Formula, Space group, System, Functional, Remark, Result, experimental value
AlFeLiH₆, "R3, No. 146", "(011̄2) facet, no spin", r²SCAN, may be polar, surface energy σ 0.99 J m⁻², -
Mg4Te3Se, Pm-3m, -, HSE06, -, calculated smallest valence-to-conduction band separation at the same k-point 1.07 eV, -
wurtzite LiI, -, -, r2SCAN+rVV10, -, density 3.46 g/cm^3; decomposition energy (negative if stable) -937 meV/atom; E_coh 2.90 eV/atom, "LiI (Fm-3m): cohesive energy = 128.5 kcal/mol; LiI (NaCl structure, Fm-3m): density = 4.115 g/cm³"
Al₃Nb₁₂Ti, "Pmmm, No. 47", -, r²SCAN, -, magnetization M 0.00 μB per atom, -
hexahydroborite (Ca[B(OH)₄]₂·2H₂O), -, -, derived from the RPA on the volume (on r2SCAN's orbitals), -, density (RPA) 1.898 g/cm^3, "density = 1.88 g/cm³ (hexahydroborite, calculated from X-ray cell)"
SrTlF₅, "C2/c, No. 15", -, DD-r2SCANH with spin-orbit coupling, -, calculated bandgap 7.25 eV, -
perovskite ZnKF₃, -, -, r²SCAN, -, B_0 85 GPa, "bulk modulus = 79.97 GPa (cubic perovskite, 295 K, adiabatic, from single-crystal elastic constants, ultrasonic pulse)"
wurtzite MgS, -, -, r²SCAN, -, density 2.06 g/cm^3; E_coh 3.99 eV/atom, "MgS (Fm-3m): cohesive energy = 185 kcal/mol (six-coordinate structure); MgS (cubic, Fm-3m): density = 2.68 g/cm³ (theoretical density)"
SiPN₃, "Pmn2₁, No. 31", -, HSE06, -, calculated bandgap 5.30 eV, -
Ca₃GeN₃, "R3̄, No. 148", -, HSE06, -, calculated smallest valence-to-conduction band separation at the same k-point 1.67 eV, -
Ni₂Th, "Cmmm, No. 65", "(021) facet, no spin", r²SCAN, -, work function φ 3.22 eV, -
GaHo₂Si, "P2₁/m, No. 11", -, r²SCAN, 4f moments left out; the magnetic order is undecided, highest magnetic moment on any atom 0.07 μ_B; saturation magnetization 0.05 T; absolute spin polarisation at the Fermi level 9 %; energy of the lowest non-ferromagnetic order relative to the ferromagnetic state 1 meV per magnetic atom, -